Calculated properties

CsFe2AsS (space group I4mm, no. 107) | DFT-r2SCAN | density: 5.04 g/cm³ | energy above competing phases: 6 meV/atom | cohesive energy: 3.79 eV/atom